| formula | space group | system | functional | ΔE_sub [eV] |
|---|---|---|---|---|
| Sc5Si3 (scandium silicide) | P63/mcm | point defect Rh_Sc (8-fold site), 1 in 20 | r²SCAN | 0.28 |